Relaxed structures from a DFT study of Se on As's site in Ga3AlAs4 (P-43m)

They can include metastable forms and reference structures, such as a clean host or a free molecule. Learned potentials proposed many of the starting structures, and made any amorphous part.

A periodic cell (Al6As23Ga18Se, charge +1), relaxed in r2SCAN:
48
Lattice="-5.6712 -5.6712 5.6712 -5.6712 5.6712 5.6712 -5.6712 0 -11.3425" pbc="T T T"
As -7.086 -1.412 -9.92
As -7.098 1.393 -7.084
Ga -8.444 -2.78 -5.745
Al -5.664 0.004 -5.66
Ga -8.514 2.833 -5.676
Se -9.918 -4.243 -4.25
As -9.924 1.414 -4.258
As -7.083 -1.419 -4.244
As -4.251 1.414 -4.244
Ga -11.416 -2.775 -2.778
Ga -8.503 0.01 -2.84
Ga -2.831 -0.01 -2.832
Ga -11.341 2.833 -2.848
Ga -5.667 2.835 -2.832
As -7.081 -4.238 -1.421
As -15.591 -1.408 -1.414
As -9.906 -1.42 -1.42
As -4.255 -1.414 -1.416
As -12.752 1.393 -1.433
As -7.085 1.417 -1.421
As -9.942 4.25 -1.414
Ga -8.508 -2.847 0.011
Al -11.325 0.005 -0.003
Al -5.674 0 -0.002
Ga -8.492 2.837 -0.004
As -12.747 -1.424 1.391
As -7.087 -1.42 1.411
As -9.91 1.416 1.409
As -4.266 1.419 1.422
As -7.084 4.263 1.412
Ga -5.674 -2.846 2.815
Ga -8.501 -0.006 2.832
Ga -2.85 -0.004 2.825
Ga -11.319 2.83 2.827
Ga -5.68 2.843 2.837
Ga -14.111 -0.07 2.892
As -9.926 -1.413 4.25
As -4.278 -1.418 4.247
As -7.087 1.417 4.249
As -7.087 -4.243 4.253
Al -5.698 5.656 5.647
Ga -8.528 -2.847 5.664
Al -11.339 0 5.666
Al -5.673 0.012 5.668
Ga -8.5 2.84 5.657
As -7.098 -1.417 7.06
As -9.919 1.422 7.073
Ga -8.518 -0.003 8.489

A periodic cell (Al6As23Ga18Se, charge -1), relaxed in r2SCAN with forces of up to 0.10 eV/Å left:
48
Lattice="-5.6712 -5.6712 5.6712 -5.6712 5.6712 5.6712 -5.6712 0 -11.3425" pbc="T T T"
Ga -8.502 -0.044 -8.494
As -9.942 -1.439 -7.062
As -7.099 1.338 -7.077
Ga -8.484 -2.843 -5.69
Al -5.676 -0.021 -5.67
Ga -8.535 2.749 -5.649
As -12.729 4.276 -4.283
Se -9.941 -4.254 -4.217
As -7.083 -1.438 -4.248
As -9.968 1.38 -4.211
Ga -8.475 0.001 -2.828
Ga -2.816 0.002 -2.845
Ga -11.355 2.855 -2.832
Ga -12.157 -1.989 -1.997
As -15.565 -1.439 -1.436
As -9.781 -1.441 -1.423
As -4.244 -1.412 -1.43
As -12.764 1.427 -1.442
As -7.055 1.437 -1.424
As -9.92 4.263 -1.43
Al -11.35 -0.095 -0.105
Ga -8.459 -2.853 0.006
Al -16.944 -0.005 -0.017
Al -5.659 0.007 -0.002
Ga -8.505 2.826 -0.009
As -9.906 -4.26 1.406
As -12.758 -1.458 1.396
As -7.074 -1.407 1.423
As -9.961 1.405 1.37
As -4.239 1.404 1.423
As -7.075 4.264 1.392
Ga -11.321 -2.827 2.823
Ga -5.67 -2.823 2.83
Ga -14.134 -0.062 2.82
Ga -8.519 0.033 2.802
Ga -11.315 2.824 2.821
Ga -5.666 2.845 2.818
As -9.91 -1.409 4.228
As -12.745 1.403 4.223
As -7.085 1.428 4.229
As -7.058 -4.263 4.254
Ga -8.514 -2.852 5.648
Al -11.326 0.014 5.647
Al -5.692 -0.001 5.673
Ga -8.494 2.847 5.654
As -7.095 -1.428 7.002
As -9.942 1.455 7.067
Ga -8.497 -0.009 8.444

A periodic cell (Al12As47Ga36Se, charge +1), relaxed in r2SCAN:
96
Lattice="5.6712 11.3425 5.6712 5.6712 5.6712 -11.3425 -5.6712 11.3425 -5.6712" pbc="T T T"
As 1.4 15.584 -12.752
Al 0.003 11.343 -11.342
Ga 2.851 14.175 -11.335
Al 0.008 17.019 -11.33
Ga 2.838 19.844 -11.323
As 4.246 9.931 -9.945
As 1.42 12.76 -9.927
As -1.414 15.596 -9.931
As 4.262 15.598 -9.923
As 1.42 18.428 -9.915
As 4.26 21.268 -9.925
Ga 2.836 11.348 -8.498
Ga 0.009 14.186 -8.511
Ga 5.676 14.181 -8.5
Ga 2.845 17.012 -8.501
Ga 5.674 19.844 -8.508
Ga 2.838 22.682 -8.507
Ga 5.673 25.499 -8.514
Ga 5.598 8.578 -8.437
As 4.246 7.069 -7.084
As 1.416 9.924 -7.09
As 7.108 9.93 -7.082
As -1.409 12.74 -7.1
As 4.258 12.76 -7.086
As 1.419 15.599 -7.088
As 7.093 15.6 -7.086
As 4.258 18.433 -7.086
As 1.419 21.268 -7.088
As 7.084 21.27 -7.09
As 4.256 24.097 -7.088
Ga -2.763 14.25 -5.751
Al 0.005 5.672 -5.673
Ga 2.835 8.514 -5.666
Al 0.018 11.347 -5.668
Al 5.675 11.349 -5.668
Ga 2.841 14.183 -5.673
Ga 8.514 14.182 -5.676
Al 0.009 17.02 -5.674
Al 5.669 17.011 -5.675
Ga 2.833 19.847 -5.673
Ga 8.489 19.843 -5.675
As 1.419 7.088 -4.254
As -1.406 9.914 -4.276
As 4.26 9.929 -4.258
Se -4.247 12.761 -4.253
As 1.432 12.756 -4.256
As 7.099 12.762 -4.258
As 4.258 15.598 -4.256
As 7.08 18.43 -4.256
As 4.257 21.267 -4.26
As -1.407 15.601 -4.241
As 9.935 15.601 -4.244
As 1.417 18.433 -4.248
Ga 2.832 22.683 -2.855
Ga 2.85 5.677 -2.84
Ga 0.011 8.504 -2.825
Ga 5.673 8.512 -2.835
Ga -2.761 11.261 -2.765
Ga 2.847 11.341 -2.831
Ga 0.024 14.174 -2.84
Ga 5.672 14.175 -2.843
Ga 2.839 17.011 -2.838
Ga 8.491 17.01 -2.843
Ga 5.667 19.85 -2.837
Ga -0.001 19.853 -2.834
As 1.4 4.262 -1.43
As -1.415 7.084 -1.418
As 4.261 7.089 -1.417
As 1.424 9.927 -1.414
As -1.408 12.774 -1.414
As 4.261 12.761 -1.417
As 1.422 15.597 -1.415
As 7.085 15.594 -1.419
As -1.412 18.431 -1.416
As 4.258 18.426 -1.419
As 1.431 21.273 -1.412
Al 0.008 5.684 0.005
Ga 2.847 8.51 0.001
Al 0.009 11.337 0.004
Al 5.672 11.34 -0.007
Ga 2.84 14.173 -0.002
Ga 8.509 14.179 -0.008
Al -0.001 17.006 -0.005
Ga 2.833 19.829 -0.002
As 1.42 7.099 1.416
As 4.261 9.93 1.417
As 1.421 12.757 1.417
As 7.09 12.758 1.404
As 4.257 15.599 1.409
As 1.419 18.417 1.414
Ga 2.836 5.687 2.831
Ga 2.839 11.338 2.835
Ga 5.671 14.172 2.814
Ga 2.839 17.005 2.835
As 4.26 12.771 4.256
Al 5.646 11.316 5.642

A periodic cell (Al6As23Ga18Se, charge +1), relaxed in HSE06:
48
Lattice="-5.6712 -5.6712 5.6712 -5.6712 5.6712 5.6712 -5.6712 0 -11.3425" pbc="T T T"
As -7.086 -1.412 -9.92
As -7.098 1.393 -7.084
Ga -8.444 -2.78 -5.745
Al -5.664 0.004 -5.66
Ga -8.514 2.833 -5.676
Se -9.918 -4.243 -4.25
As -9.924 1.414 -4.258
As -7.083 -1.419 -4.244
As -4.251 1.414 -4.244
Ga -11.416 -2.775 -2.778
Ga -8.503 0.01 -2.84
Ga -2.831 -0.01 -2.832
Ga -11.341 2.833 -2.848
Ga -5.667 2.835 -2.832
As -7.081 -4.238 -1.421
As -15.591 -1.408 -1.414
As -9.906 -1.42 -1.42
As -4.255 -1.414 -1.416
As -12.752 1.393 -1.433
As -7.085 1.417 -1.421
As -9.942 4.25 -1.414
Ga -8.508 -2.847 0.011
Al -11.325 0.005 -0.003
Al -5.674 0 -0.002
Ga -8.492 2.837 -0.004
As -12.747 -1.424 1.391
As -7.087 -1.42 1.411
As -9.91 1.416 1.409
As -4.266 1.419 1.422
As -7.084 4.263 1.412
Ga -5.674 -2.846 2.815
Ga -8.501 -0.006 2.832
Ga -2.85 -0.004 2.825
Ga -11.319 2.83 2.827
Ga -5.68 2.843 2.837
Ga -14.111 -0.07 2.892
As -9.926 -1.413 4.25
As -4.278 -1.418 4.247
As -7.087 1.417 4.249
As -7.087 -4.243 4.253
Al -5.698 5.656 5.647
Ga -8.528 -2.847 5.664
Al -11.339 0 5.666
Al -5.673 0.012 5.668
Ga -8.5 2.84 5.657
As -7.098 -1.417 7.06
As -9.919 1.422 7.073
Ga -8.518 -0.003 8.489

A periodic cell (Al6As23Ga18Se, net moment 1 μB), relaxed in HSE06:
48
Lattice="-5.6712 -5.6712 5.6712 -5.6712 5.6712 5.6712 -5.6712 0 -11.3425" pbc="T T T"
As -7.094 -1.403 -9.915
As -7.104 1.408 -7.08
Ga -8.447 -2.744 -5.742
Al -11.348 0.017 -5.659
Al -5.677 0.013 -5.657
Ga -8.519 2.854 -5.673
Se -9.921 -4.236 -4.24
As -7.082 -1.405 -4.233
As -9.927 1.415 -4.25
As -4.259 1.424 -4.239
Ga -11.428 -2.742 -2.77
Ga -8.512 0.006 -2.83
Ga -2.835 0.005 -2.825
Ga -11.349 2.848 -2.839
Ga -5.675 2.838 -2.823
As -7.095 -4.241 -1.416
As -15.605 -1.395 -1.406
As -9.918 -1.405 -1.401
As -4.262 -1.409 -1.408
As -12.765 1.408 -1.426
As -7.093 1.423 -1.412
As -9.953 4.261 -1.401
Ga -8.512 -2.841 0.017
Al -11.342 0.013 0.001
Al -5.68 0.014 0.004
Al -0.019 -0.008 0.001
Ga -8.499 2.844 0.003
As -12.75 -1.413 1.4
As -7.094 -1.41 1.416
As -9.925 1.429 1.415
As -4.272 1.423 1.43
As -7.088 4.262 1.421
Ga -5.692 -2.848 2.824
Ga -8.513 0.012 2.838
Ga -2.853 -0.003 2.838
Ga -11.329 2.832 2.843
Ga -5.684 2.841 2.845
Ga -14.126 -0.077 2.893
As -4.294 -1.408 4.249
As -7.089 -4.243 4.274
As -9.933 -1.408 4.258
As -7.094 1.424 4.259
Ga -8.538 -2.848 5.67
Al -11.351 0.009 5.673
Ga -8.509 2.842 5.667
As -7.115 -1.403 7.066
As -9.936 1.432 7.081
Ga -8.527 0.005 8.5

A periodic cell (Al6As23Ga18Se, charge -1), relaxed in HSE06:
48
Lattice="-5.6712 -5.6712 5.6712 -5.6712 5.6712 5.6712 -5.6712 0 -11.3425" pbc="T T T"
Ga -8.504 -0.038 -8.492
As -7.094 1.335 -7.074
Ga -8.481 -2.83 -5.691
Al -5.669 -0.027 -5.674
Ga -8.534 2.745 -5.652
As -4.242 1.407 -4.26
Se -9.949 -4.236 -4.229
As -7.073 -1.436 -4.244
As -9.97 1.383 -4.201
Ga -8.469 0.003 -2.826
Ga -2.81 0.001 -2.846
Ga -11.368 2.852 -2.824
Ga -12.144 -2.003 -2.01
As -15.553 -1.427 -1.43
As -9.777 -1.438 -1.42
As -4.242 -1.403 -1.429
As -12.773 1.417 -1.435
As -7.052 1.439 -1.426
As -9.914 4.254 -1.433
Al -11.353 -0.1 -0.107
Ga -8.458 -2.857 0.011
Al -16.949 -0.011 -0.01
Al -5.666 0.004 -0.004
Ga -8.503 2.821 -0.005
As -12.767 -1.456 1.388
As -7.077 -1.407 1.423
As -9.966 1.401 1.37
As -4.248 1.402 1.422
As -7.071 4.259 1.39
Ga -11.324 -2.818 2.822
Ga -5.678 -2.827 2.83
Ga -14.142 -0.049 2.811
Ga -8.52 0.033 2.802
Ga -11.312 2.823 2.829
Ga -5.66 2.853 2.825
As -9.908 -1.409 4.232
As -12.743 1.399 4.228
As -7.079 1.426 4.221
As -7.059 -4.268 4.262
As -4.279 -1.434 4.275
Ga -8.492 2.843 5.644
Ga -8.514 -2.853 5.65
Al -11.322 0.012 5.65
Al -5.69 0.006 5.672
As -7.09 -1.428 6.997
As -9.94 1.458 7.066
As -7.071 4.27 7.063
Ga -8.493 -0.008 8.435

A periodic cell (Al6As23Ga18Se, charge +1), relaxed in DD-RSH-CAM:
48
Lattice="-5.6712 -5.6712 5.6712 -5.6712 5.6712 5.6712 -5.6712 0 -11.3425" pbc="T T T"
As -7.081 -1.408 -9.925
As -7.093 1.389 -7.081
Ga -8.444 -2.78 -5.746
Al -5.665 0.005 -5.66
Ga -8.514 2.832 -5.677
Se -9.921 -4.247 -4.254
As -9.927 1.41 -4.261
As -7.078 -1.415 -4.249
As -4.254 1.41 -4.247
Ga -11.416 -2.775 -2.778
Ga -8.503 0.009 -2.841
Ga -2.831 -0.011 -2.832
Ga -11.341 2.833 -2.848
Ga -5.667 2.835 -2.832
As -7.076 -4.242 -1.418
As -15.596 -1.403 -1.409
As -9.91 -1.415 -1.415
As -4.26 -1.409 -1.411
As -12.748 1.389 -1.43
As -7.08 1.413 -1.418
As -9.947 4.254 -1.409
Ga -8.508 -2.847 0.01
Al -11.325 0.006 -0.003
Al -5.675 0.001 -0.001
Ga -8.492 2.837 -0.004
As -12.742 -1.42 1.386
As -7.083 -1.416 1.406
As -9.914 1.412 1.406
As -4.27 1.415 1.419
As -7.079 4.267 1.408
Ga -5.674 -2.846 2.815
Ga -8.501 -0.007 2.832
Ga -2.85 -0.005 2.825
Ga -11.319 2.83 2.826
Ga -5.68 2.843 2.837
Ga -14.111 -0.071 2.891
As -7.083 -4.247 4.256
As -9.931 -1.408 4.255
As -4.283 -1.413 4.252
As -7.083 1.412 4.252
Al -5.699 5.657 5.648
Ga -8.528 -2.848 5.663
Al -11.339 0.001 5.666
Al -5.673 0.014 5.669
Ga -8.5 2.839 5.657
As -7.094 -1.413 7.056
As -9.923 1.418 7.07
Ga -8.518 -0.004 8.489

A periodic cell (Al6As23Ga18Se, charge -1), relaxed in DD-RSH-CAM:
48
Lattice="-5.6712 -5.6712 5.6712 -5.6712 5.6712 5.6712 -5.6712 0 -11.3425" pbc="T T T"
Ga -8.504 -0.043 -8.494
As -7.082 1.327 -7.079
Ga -8.491 -2.839 -5.681
Al -5.667 -0.033 -5.673
Ga -8.529 2.743 -5.659
As -4.248 1.403 -4.26
Se -9.978 -4.214 -4.208
As -7.074 -1.437 -4.247
As -9.974 1.386 -4.204
Ga -8.472 0.004 -2.832
Ga -2.807 0.002 -2.844
Ga -11.371 2.855 -2.821
Ga -12.137 -2.013 -2.018
As -15.554 -1.423 -1.427
As -9.781 -1.441 -1.423
As -4.243 -1.399 -1.426
As -12.773 1.411 -1.43
As -7.052 1.435 -1.424
As -9.913 4.259 -1.435
Al -11.349 -0.098 -0.106
Ga -8.46 -2.863 0.012
Al -16.94 -0.003 -0.002
Al -5.666 0.005 -0.004
Ga -8.504 2.823 -0.006
As -12.765 -1.452 1.381
As -7.078 -1.404 1.418
As -9.97 1.401 1.367
As -4.252 1.398 1.423
As -7.068 4.264 1.386
Ga -11.325 -2.816 2.823
Ga -5.678 -2.826 2.829
Ga -14.152 -0.039 2.799
Ga -8.521 0.035 2.802
Ga -11.312 2.825 2.83
Ga -5.661 2.855 2.826
As -9.908 -1.407 4.238
As -12.745 1.396 4.226
As -7.076 1.423 4.225
As -7.051 -4.271 4.268
As -4.279 -1.435 4.28
Al -11.323 0.015 5.649
Ga -8.49 2.843 5.645
Ga -8.514 -2.859 5.652
Al -5.685 0.007 5.67
As -7.076 -1.435 6.991
As -9.94 1.455 7.066
As -7.064 4.275 7.057
Ga -8.487 -0.014 8.431

A periodic cell (Al6As23Ga18Se, net moment 1 μB), relaxed in DD-RSH-CAM:
48
Lattice="-5.6712 -5.6712 5.6712 -5.6712 5.6712 5.6712 -5.6712 0 -11.3425" pbc="T T T"
As -7.089 -1.399 -9.92
As -7.099 1.404 -7.077
Ga -8.447 -2.744 -5.743
Al -11.349 0.018 -5.659
Al -5.677 0.014 -5.657
Ga -8.519 2.854 -5.673
As -9.931 1.411 -4.253
Se -9.925 -4.24 -4.243
As -7.078 -1.401 -4.238
As -4.262 1.42 -4.242
Ga -11.428 -2.742 -2.77
Ga -8.512 0.005 -2.831
Ga -2.835 0.004 -2.826
Ga -11.349 2.848 -2.839
Ga -5.675 2.838 -2.823
As -7.09 -4.245 -1.413
As -15.61 -1.39 -1.4
As -9.923 -1.401 -1.396
As -4.266 -1.404 -1.403
As -12.76 1.403 -1.422
As -7.089 1.419 -1.409
As -9.957 4.266 -1.396
Ga -8.512 -2.842 0.016
Al -11.343 0.014 0.002
Al -5.68 0.015 0.004
Al -0.02 -0.007 0.002
Ga -8.499 2.843 0.002
As -12.746 -1.409 1.395
As -7.09 -1.406 1.411
As -9.929 1.424 1.412
As -4.276 1.419 1.426
As -7.084 4.266 1.416
Ga -5.692 -2.848 2.824
Ga -8.513 0.011 2.838
Ga -2.853 -0.004 2.838
Ga -11.329 2.832 2.843
Ga -5.684 2.841 2.844
Ga -14.126 -0.078 2.893
As -7.085 -4.247 4.277
As -9.938 -1.403 4.263
As -4.299 -1.403 4.254
As -7.09 1.42 4.263
Ga -8.538 -2.849 5.67
Al -11.351 0.01 5.674
Ga -8.509 2.841 5.666
As -7.111 -1.399 7.062
As -9.939 1.428 7.077
Ga -8.527 0.004 8.5
